| crystal | symmetry | system | theory | result | experiment |
|---|---|---|---|---|---|
| SnInK3 | Cmc21 | - | r2SCAN+rVV10 | calculated bandgap energy 0.0 eV | - |
| ZrDyB4 | P6/mmm | - | r2SCAN | modulus of rigidity 203 GPa; elastic modulus (E) 458 GPa | - |
| Cu2Pb5Se6 | R-3m | - | HSE06 | atomic volume 26 Å3/atom | - |
| Al4Mg2Ca3Si4P2 | P-3m1 | - | r2SCAN | calculated bandgap energy 0.0 eV | - |
| Rb4O (110) surface | I4/mmm | - | r2SCAN+rVV10 | surface energy γ 0.1 J/m2 | - |
| Al2ZnGeN4 | I-42m | temperature: 300 | r2SCAN | max. principal κL (300 K, BTE, r2SCAN) 83.01 W/(m·K); isotope-pure κph at room temperature, averaged over directions (BTE, r2SCAN) 88.20 W/(m·K); four-phonon scattering fraction for heat-carrying modes at room temperature from the Boltzmann transport equation with r2SCAN 2.6 %; thermal-conductivity-weighted median phonon mean free path at room temperature from r2SCAN BTE calculations 335.8 nm; r2SCAN phonon thermal conductivity in the a direction at room temperature from Boltzmann transport theory 83.01 W/(m·K); κ_lat,b (300 K, BTE, r2SCAN) 83.01 W/(m·K) | - |
| Ti2C (310) surface | P42/mnm | - | r2SCAN | surface energy γ 2.5 J/m2 | - |
| Ni2CaAs2 | I4/mmm | - | PBEsol | incompressibility 99 GPa | - |
| Sr2Sb2O5 | P21/m | - | HSE06 | calculated minimum direct band gap 3.22 eV; calculated band gap in the presence of spin-orbit coupling 3.08 eV | - |
| α-Al2O3 | R-3c | - | DD-RSH-CAM | calculated lowest direct band-to-band transition energy minus band gap in DD-RSH-CAM 0.00 eV | - |
| Rh2PbO4 | P21/m | temperature: 300 | Boltzmann equation in r2SCAN | Tr(κL)/3 at room temperature from DFT (r2SCAN) and the Boltzmann transport equation 13.21 W/(m·K); lattice thermal conductivity along the least conductive direction at room temperature (r2SCAN) 2.80 W/(m·K); maximum-to-minimum directional phonon thermal conductivity ratio at room temperature from the r²SCAN functional 6.8; average frequency-normalised phonon broadening at room temperature at the r2SCAN level 1.1 %; fraction of the phonon thermal conductivity carried by interband tunneling at room temperature (r2SCAN BTE) 3.06 % | - |
| BN | P63mc | temperature: 300, grain: 2 | Boltzmann equation in the hybrid HSE06 | orientationally averaged κph at room temperature from the BTE with HSE06 force constants 77.95 W/(m·K); average phonon linewidth-to-frequency ratio at room temperature from the Boltzmann transport equation with HSE06 0.31 %; off-diagonal fraction κOD/κL at room temperature from phonon Boltzmann transport at the HSE06 level 0.31 %; average lattice thermal conductivity at room temperature for a grain size of 2 nm (BTE, HSE06) 2.52 W/(m·K) | BN (zincblende, F-43m): thermal conductivity = 7.4 W/(cm K), or 740 W/(m K) |